First-principles data

compound & system & functional & remark & density of states at the Fermi level in cation plane 13 [per eV per cation] & density of states at the Fermi level in cation plane 14 [per eV per cation] & density of states at the Fermi level in cation plane 15 [per eV per cation] & density of states at the Fermi level in cation plane 16 [per eV per cation] & density of states at the Fermi level in cation plane 17 [per eV per cation] \\
\hline
P4mm BaTiO$_3$(001) ferroelectric capacitor with RuO$_2$-terminated SrRuO$_3$(001) top and bottom electrodes in short circuit & 17 cation planes thick, ending in BaO, cubic perovskite SrRuO3 strained to fit the film, abrupt single-domain model, with Sr in place of all the outermost cations at its top interface, polarized toward the top interface, planes counted from the interface that the polarization points away from & r²SCAN+rVV10 & not checked against measurements & 2.7e-05 & 0.0040 & 0.0011 & 0.057 & 0.044 \\